[r²SCAN molecular dynamics] clean Si(100) (p(2×2), buckled dimers), one impact of a neutral 25 eV Xe atom, incident along the normal, aimed at a point 0.1 Å from the highest Si atom, on a line that passes 0.10 Å from Si at the top and 1.82 Å from Si 1.4 Å below the top, slab at 0 K, depths below the host's highest atom, negative above it (remark: one trajectory, not a mean): change in potential energy ΔU at t = 1.3 fs = 0.00 eV, change in potential energy ΔU at t = 11.6 fs = 0.11 eV, change in potential energy ΔU at t = 22.4 fs = 0.68 eV, change in potential energy ΔU at t = 33.4 fs = 2.06 eV, change in potential energy ΔU at t = 45.1 fs = 4.07 eV, change in potential energy ΔU at t = 47.6 fs = 4.22 eV
[r²SCAN molecular dynamics] fluorinated monoclinic HfO2(-111) at a coverage of 18.3 F nm⁻², one impact of a neutral 50 eV Ne atom, incident along the normal, on a line that passes 1.14 Å from F 1.0 Å above the top and 1.30 Å from Hf 0.5 Å below the top, slab at 0 K, depths below the host's highest atom, negative above it (remark: one trajectory, not a mean): change in potential energy ΔU at t = 20.3 fs = 13.68 eV, change in potential energy ΔU at t = 24.2 fs = 15.46 eV, change in potential energy ΔU at t = 27.7 fs = 23.06 eV, change in potential energy ΔU at t = 57.9 fs = 30.20 eV, change in potential energy ΔU at t = 155.1 fs = 21.11 eV, change in potential energy ΔU at t = 286.7 fs = 20.47 eV